Simulation summary

Crystal & Symmetry & Case & Theory & Remark & E_surf [J/m2] \\
\hline
plattnerite (O2Pb) & - & (0 0 1) surface plane, 6.8 Å thick film & MACE-MPA-0 (machine-learned potential) & - & 1.13 \\
NbRh5Zr6 (0 0 1) & Immm & 6.9 Å thick film & HSE06 & doubtful: it includes the strain energy of another functional's geometry & 1.65 \\
HgS2Te3Zn4 (11-20) & R3m & 8.3 Å thick film & HSE06 & doubtful: it includes the strain energy of another functional's geometry & 0.11 \\
GaMgPd (1 0 0) & Pnma & 8.7 Å thick film & r²SCAN+rVV10+SOC & doubtful: it includes the strain energy of another functional's geometry & 1.35 \\
InNTi2 (11-20) & R-3m & 4.6 Å thick film & HSE06 & doubtful: it includes the strain energy of another functional's geometry & 1.78 \\
BaAu2 & I41/amd & (110) surface, 9.4 Å film & HSE12 & doubtful: it includes the strain energy of another functional's geometry & 0.45 \\
Pt4Rh3Ru2 (1 0 0) & C2/m & 21.8 Å thick film & r²SCAN+SOC & doubtful: it includes the strain energy of another functional's geometry & 2.91 \\
CuGeZr (0 0 1) & Pnma & 3.7 Å thick film & r2SCAN & - & 1.90 \\
Pt8Sn & I4/mmm & (001) surface, 5.9 Å film & r2SCAN & - & 1.82 \\
Au4Cu3InSn4 (1 0 0) & C2/m & 6.6 Å thick film & r²SCAN+SOC & doubtful: it includes the strain energy of another functional's geometry & 0.69 \\
In3NiPd (10-10) & P-3m1 & 3.8 Å thick film & r2SCAN & - & 1.25 \\
InMg2Rh3 (1 1 0) & P4/mmm & 8.9 Å thick film & r2SCAN & - & 1.64 \\
As3Ru (0 0 1) & P-1 & 19.3 Å thick film & PBEsol & - & 1.32 \\
FeSi2Zr2 (1 0 0) & P4/mbm & 9.2 Å thick film & BEEF-vdW & doubtful: it includes the strain energy of another functional's geometry & 2.23 \\
CuNpOP (1 0 0) & P4/nmm & 5.6 Å thick film & PBEsol & - & 1.66 \\
L12 TaRh3 & Pm-3m & (111) surface, 4.4 Å film & optB88-vdW & doubtful: it includes the strain energy of another functional's geometry & 2.51 \\
MgRhZr (1 0 0) & Pnma & 11.1 Å thick film & HSE06 & doubtful: it includes the strain energy of another functional's geometry & 1.77 \\
Ir3Rh2 & I4/mmm & (110) surface, 5.7 Å film & r2SCAN & - & 2.97 \\
In3Sb2 (10-10) & P-3m1 & 4.2 Å thick film & LDA & doubtful: it includes the strain energy of another functional's geometry & 0.68 \\
AuPSr (1 0 0) & I41md & 8.5 Å thick film & SG4 & doubtful: it includes the strain energy of another functional's geometry & 0.92 \\
Ba2Cd2Cu2S5 (1 0 0) & C2/m & 13.2 Å thick film & BEEF-vdW & doubtful: it includes the strain energy of another functional's geometry & 0.50 \\
GaPt2Sc2 (1 0 0) & Immm & 4.2 Å thick film & MACE-MPA-0 (machine-learned potential) & - & 1.30 \\
Sc4PtAu2Zn & R-3m & (11-20) surface, 9.4 Å film & r2SCAN & - & 1.27 \\
TeZr3 (1 1 0) & P4/mmm & 10.5 Å thick film & r²SCAN+D3(BJ)-ATM & - & 1.53 \\
AuPt3 (1 1 0) & P4/mmm & 5.9 Å thick film & PBEsol & - & 1.99 \\
B2Fe2Gd (1 0 1) & I4/mmm & 13.4 Å thick film & r2SCAN & - & 2.09 \\
Hf2Si2Ta (1 0 0) & P4/mbm & 13.6 Å thick film & rMS-RPBEl & doubtful: it includes the strain energy of another functional's geometry & 2.68 \\
ordered W0.1Mo0.9 (1 1 0) & P4/mmm & 8.9 Å thick film & SG4 & doubtful: it includes the strain energy of another functional's geometry & 3.28 \\
NiPRh (10-10) & P-62m & 15.3 Å thick film & r²SCAN+rVV10 & - & 2.00 \\
CrGaRuV (1 1 0) & F-43m & 4.2 Å thick film & r2SCAN & doubtful: it includes the strain energy of another functional's geometry & 2.06 \\
B4Co4La (0 0 1) & P42/n & 7.5 Å thick film & WC & doubtful: it includes the strain energy of another functional's geometry & 2.76 \\
VWAsP & Pmn21 & (010) surface, 11.4 Å film & LDA & doubtful: it includes the strain energy of another functional's geometry & 2.44 \\